Calculated properties

At the r²SCAN+rVV10 level, Ba2PrRuO6 (C2/m, monoclinic) shows an interband spacing to the next-higher band at the electron band edge of 0.63 eV, a smallest separation ΔE_min to the next band for near-edge hole states of 0.18 eV, an effective hole mass mh* along the direction of smallest mass of 2.48 mₑ, a maximum eigenvalue of the hole effective-mass tensor of 4.99 mₑ, a depth of the highest opposite-spin valence state below the valence band maximum of 0.00 eV and an energy separation to the next band at the valence band maximum of 0.65 eV.